Simulation summary

1. Ag₁₂PbMg₅Ge₆Se₂₄ [C2]: HSEsol computed E_g (with SOC) 1.14 eV, density 5.36 g cm⁻³, decomposition energy ΔE_d (compound minus competing phases) 21 meV/atom
2. Mg₁₁Cd₆SnSe₆S₁₂ [P1]: HSEsol computed E_g (with SOC) 1.97 eV, density 3.62 g cm⁻³, decomposition energy ΔE_d (compound minus competing phases) 88 meV/atom
3. NaLiMg₂Zn₂Al₂Te₈ [P4̄]: HSE computed E_g (with SOC) 2.44 eV
4. Cs₇Zn₁₂InSe₁₆ [Cm]: HSE computed E_g (with SOC) 3.12 eV